Calculated properties

CsNaMgPb in Ama2, +0.75% [001] uniaxial strain; PET-OMat-S (machine-learned potential); mean atomic volume 42.3 Å^3/atom
triiron boride in Pnma, (010) in-plane biaxial strain of +1%; PET-OMat-S (machine-learned potential); mean atomic volume 9.9 Å^3/atom